Q: What does rev-vdW-DF2 give for the band of the bend of OH bonded to Si (2 modes per cell) at the reacting site after the step O-MoCl4* + SiH4 → O-MoHCl3* + SiH3Cl (earlier: MoCl5 binds at O-H and loses Cl as HCl) on α-cristobalite SiO2(101) with 4.9 single silanols per nm² (1.6 nm² cell) (remark: such values missed their lab check in r2SCAN+rVV10; the product may have lower forms)?
A: The harmonic freq. (intensity-weighted avg.) is 854 cm-1.

Task: estimate the r2SCAN+rVV10 result for the band of the antisymmetric Si-Cl stretch of Cl bonded to Si (mixed with the symmetric Si-N stretch of NH bonded to two Si; 2 modes per cell) at the reacting site after the step N-H* + SiCl4 → N-SiCl3* + HCl on β-Si3N4(0001) (NH2: 6.0 nm⁻², NH: 6.0 nm⁻²) (1.5 nm² cell) (remark: such values missed their lab check in r2SCAN+rVV10; the product may have lower forms; less sure, as it couples to atoms that were held).
Answer: harmonic freq. (intensity-weighted avg.) 568 cm-1 and harmonic wavenumber after deuteration (H → D) 562 cm-1

Q: What does rev-vdW-DF2 give for the band of the bend of OH bonded to Hf and Mo (mixed with the Hf-O stretch of OH bonded to Hf and Mo; the lower in wavenumber of 2 such; one mode per cell) at the reacting site after the step O-MoF5* + H2O → O-MoF4(OH)* + HF (earlier: MoF6 binds at O-H and loses F as HF) on hydroxylated monoclinic HfO2(-111), with 2.3 terminal OH and 2.3 bridging OH per nm² (1.3 nm² cell) (remark: such values missed their lab check in r2SCAN+rVV10; other bonds also changed, which the equation doesn't show; the product may have lower forms; less sure, as it couples to atoms that were held)?
A: The harmonic frequency is 409 cm-1.